{"compound": "tungsten(VI) oxide (WO3)", "space_group": "Pm-3m, #221", "method": "PBEsol", "remark": "doubtful", "mh* (harmonic average over directions) [m_e]": 1.691}
{"compound": "SrAl2HfO6", "space_group": "Imm2, #44", "method": "PBE", "remark": "doubtful", "mh* (harmonic average over directions) [m_e]": 1.203}
{"compound": "NaTlI2", "space_group": "P4/mmm, #123", "method": "PBE", "mh* (harmonic average over directions) [m_e]": 0.658}
{"compound": "Al5NP4", "space_group": "Imm2, #44", "system": "+1.6% [010] uniaxial strain", "method": "PBE+D3", "mh* (harmonic average over directions) [m_e]": 0.437, "strain-induced change in total energy [meV/atom]": 2.088, "uniaxial stress (+ tensile, − compressive) [GPa]": 2.270}
{"compound": "KRbInNaCl6", "space_group": "F-43m, #216", "method": "PBEsol+D3", "remark": "doubtful", "mh* (harmonic average over directions) [m_e]": 1.567}
{"compound": "zirconium germanate (ZrGeO4)", "space_group": "P2_1, #4", "method": "PBE", "remark": "doubtful", "mh* (harmonic average over directions) [m_e]": 3.377}
{"compound": "HfZr2O6", "space_group": "C2, #5", "system": "-3% [001] uniaxial strain", "method": "PW91", "remark": "doubtful", "mh* (harmonic average over directions) [m_e]": 1.867}
{"compound": "YScInN3", "space_group": "Cmcm, #63", "method": "RPBE", "mh* (harmonic average over directions) [m_e]": 0.447}
{"compound": "GaAlN2", "space_group": "P3m1", "system": "+1.5% biaxial strain in the (0001) plane", "method": "r²SCAN", "mh* (harmonic average over directions) [m_e]": 0.643}
{"compound": "Sr2Zr7O16", "space_group": "R-3, #148", "method": "PBEsol", "mh* (harmonic average over directions) [m_e]": 3.073}
{"compound": "Al2AsSb", "space_group": "R3m, #160", "system": "+1.6% equibiaxial strain in (0001)", "method": "PBE", "remark": "doubtful: the gap is so narrow that the bands may be inverted", "mh* (harmonic average over directions) [m_e]": 0.160}
{"compound": "zinc metasilicate (ZnSiO3)", "space_group": "R32, #155", "system": "+3.6% [0001] uniaxial strain", "method": "PBE", "remark": "doubtful", "mh* (harmonic average over directions) [m_e]": 1.335}